Simulation summary

Q: What does r²SCAN give for ordered TiSi1.25Ge0.75 (Cm)?
A: The bulk modulus is 128 GPa.

Q: What does GGA-PBEsol give for Re incorporated on the Mo sublattice in Hf-Mo-Fe compound Hf2MoFe3 (R-3m) (1 in every 4 substituted) (remark: not the ground state)?
A: The density of states within about 0.4 eV of the Fermi level is 1.083 states/eV per atom, the spin polarisation near the Fermi level is -16.05 %, the net spin moment of the cell is 6.328 μB and the largest spin moment on one atom is 0.680 μB.

Q: What does GGA-PBEsol give for the Ti-Nb compound Ti5Nb (P2/m) (remark: doubtful: it relaxed to a cell whose proportions differ from the given one's by over 8%)?
A: The bulk modulus is 126 GPa.

Task: estimate the HSE result for the (110) surface of NbFeIrAl (F-43m) (6.4 Å film).
Answer: work function 4.7 eV

Q: What does GGA-PBEsol give for Sn incorporated on the In sublattice in Np-Ni-In compound Np2Ni2In (P4/mbm) (1 in every 6 substituted) (remark: not the ground state)?
A: The lattice constant a is 6.984 Å, the lattice constant c is 3.768 Å, the mean distance from the doped site to its 4 nearest neighbours is 2.741 Å and the change in volume per atom is 0.008 %.

Task: estimate the r²SCAN+rVV10 result for Pd incorporated on the Cu sublattice (8-fold site) in Sr-Cu compound Sr5Cu3 (Fmmm) (1 in every 12 substituted).
Answer: density of states within about 0.4 eV of the Fermi level 0.641 states/eV per atom

Task: estimate the PET-OMAD-S (machine-learned potential) result for Li4Sc3InTe8 (C2/m).
Answer: bulk modulus 43 GPa

Q: What does DFT-LDA give for a (001)-oriented surface of titanium selenide (Ti5Se4) (I4/m) (thickness t = 6.9 Å)?
A: The calculated band gap is 0.0 eV.

Task: estimate the r²SCAN+SOC result for the La-Zr-Zn-Sn compound La5ZrZn6Sn6 (P-31m) (mid pair) (remark: doubtful: it includes the strain energy of another functional's geometry).
Answer: interaction energy of the pair (negative for attraction) -0.312 eV

Q: What does HSE give for Bi incorporated on the Ge sublattice in K3H2GeNO3 (P-1) (1 in every 4 substituted)?
A: The lattice constant a is 6.477 Å, the lattice constant b is 6.780 Å, the lattice constant c is 7.364 Å, the mean distance from the doped site to its 4 nearest neighbours is 2.146 Å and the change in volume per atom is 3.748 %.

Q: What does r²SCAN give for a (11-20)-oriented surface of Ti-Au-Al compound TiAuAl (P-6m2) (thickness t = 6.5 Å)?
A: The mean distance to the nearest neighbour is 2.638 Å, the distance between the film's outermost nuclei is 4.728 Å and the shortest distance between two atoms is 2.514 Å.

Q: What does r²SCAN give for Ge incorporated on the Sn sublattice in Ag-Cu-Sn compound AgCu4Sn (F-43m) (1 in every 4 substituted)?
A: The lattice constant a is 6.954 Å, the mean distance from the doped site to its 16 nearest neighbours is 2.896 Å and the change in volume per atom is -1.054 %.

Task: estimate the PET-OMAD-S+D3(BJ) (machine-learned potential) result for a neutral Te vacancy defect (site 1 of 3) in ordered HfSe1.4Te0.6 (Cm) (relative to the pure elements, supercell of 30 atoms).
Answer: defect formation energy 2.9 eV

Task: estimate the r²SCAN+SOC result for a neutral Pd vacancy in BaPdP (P-6m2) (24-atom cell) (remark: doubtful).
Answer: density of states within about 0.4 eV of the Fermi level 0.573 states/eV per atom

Task: estimate the PET-MAD-S 1.6 (machine-learned potential) result for hafnium titanium indium nitride (HfTiInN) (P-3m1).
Answer: elastic constant C44 86.00 GPa, Poisson's ratio (Hill average) 0.217, longitudinal speed of sound in a polycrystal 5.056 km/s, transverse speed of sound in a polycrystal 3.039 km/s and elastic Debye temperature 399.8 K

Q: What does r²SCAN+rVV10 give for a (110)-oriented surface of Nb-Rh-Co compound Nb2RhCo (P4/mmm) (thickness t = 7.9 Å)?
A: The work function is 4.3 eV.

Q: What does GGA-PBEsol give for a (101)-oriented surface of calcium tin sulfide (CaSnS2) (P4/nmm) (thickness t = 7.6 Å)?
A: The surface energy is 0.6 J/m2.

Q: What does r²SCAN give for a neutral Sc vacancy defect in Sc-Ru-In compound Sc3Ru2In3 (P31m) (simulation box of 24 atoms)?
A: The density of states within about 0.4 eV of the Fermi level is 0.684 states/eV per atom.

Q: What does GGA-PBEsol give for the Ca-Au-Zn compound CaAuZn3 (Cmcm)?
A: The lowest optical phonon at the zone centre (negative if imaginary) is 41.73 cm⁻¹.

Q: What does HSE give for a neutral Hg vacancy (site 3 of 3) in CdHg2Te3 (Pmm2) (24-atom cell, from the pure elements) (remark: doubtful: it includes the strain energy of another functional's geometry)?
A: The defect formation energy is 2.6 eV.

Task: estimate the r²SCAN+D3(BJ) result for PtPdSe3S (Cm).
Answer: mean distance from S to its 3 nearest neighbours 2.408 Å and mean distance from Se to its 3 nearest neighbours 2.498 Å

Q: What does rMS-RPBEl give for a (101)-oriented film of Cr-Al compound CrAl4 (film thickness ca. 12 Å, Miller indices {215} referred to the underlying tetragonal lattice) (remark: doubtful)?
A: The work function is 4.1 eV.

Q: What does HSE give for a (311)-oriented surface of Ta-W compound TaW (Fd-3m) (thickness t = 5.8 Å) (remark: doubtful: it includes the strain energy of another functional's geometry)?
A: The surface energy is 3.7 J/m2.

Task: estimate the r²SCAN result for a (100)-oriented surface of potassium calcium arsenide (KCaAs) (P4/nmm) (thickness t = 7.6 Å).
Answer: electron affinity 2.5 eV

Q: What does mBEEF give for the neutral H interstitial in Al3PAs2 (I-4m2) (simulation box of 30 atoms)?
A: The onset of strong absorption (10 per μm) is 3.483 eV, the reflectance at 589 nm is 23.78 %, the refractive index at 589 nm is 2.888, the extinction coefficient at 589 nm is 0.201, the refractive index at 193 nm is 1.636 and the extinction coefficient at 193 nm is 2.874.

Task: estimate the HSE result for Sb incorporated on the As sublattice (next to 2 Ga and 2 In) in indium gallium aluminum arsenide (In2GaAlAs4) (P-4m2) (1 in every 16 substituted).
Answer: calculated widest gap near the Fermi level 0.894 eV and calculated gap between filled and empty levels 0.894 eV

Q: What does PBEsol0 give for Hg incorporated on the In sublattice in barium indate (P4/mmm) (1 in every 8 substituted) (remark: doubtful)?
A: The net spin moment of the cell is 0.500 μB and the largest spin moment on one atom is 0.111 μB.

Q: What does HSE give for Ge incorporated on the In sublattice (site 2 of 2) in iridium indium oxide (IrIn8O8) (I4/mmm) (1 in every 16 substituted)?
A: The density of states within about 0.4 eV of the Fermi level is 0.169 states/eV per atom, the spin polarisation near the Fermi level is -18.46 %, the net spin moment of the cell is 1 μB and the largest spin moment on one atom is 0.063 μB.

Q: What does DFT-LDA give for the (100) surface of Zn2Ge3O8 (C2/m) (9.6 Å film) (remark: doubtful: it includes the strain energy of another functional's geometry)?
A: The surface energy is 0.6 J/m2.

Task: estimate the TM result for Ag2In2SSe3 (C2) (remark: doubtful: this method may have relaxed the cell to another structure than the given one).
Answer: calculated band gap 0.7 eV

Q: What does HLE17 give for rubidium gold sulfide (RbAuS2) (P4/mbm)?
A: The mean electron mass is 0.89 m_e.

Q: What does HSE give for a (110)-oriented surface of K3BP2 (C2/c) (thickness t = 6.2 Å)?
A: The calculated band gap is 1.8 eV.